Simulation summary

Calculations on Ga3AlN2P2 [Cmm2, orthorhombic] with PBE+D3 yield a calculated energy of the lowest unoccupied state relative to the highest occupied state of 0.000 eV. Calculations on Al3InPAs3 [Amm2, orthorhombic] with r2SCAN (remark: doubtful: it includes the strain energy of another functional's geometry) yield a mixing enthalpy with respect to Amm2 In4PAs3 and Amm2 Al4PAs3 of 9.305 meV atom⁻¹.